DFT results

r²SCAN predicts that monoclinic Ag2Au8Sn [C2/m] has a volume per atom of 18.0 A^3/atom.